Computed values

compound	symmetry	case	method	substitution energy [eV]
L12 TaCo3	Pm-3m	Si substituting for Co, 1 in 24	PBEsol	-0.98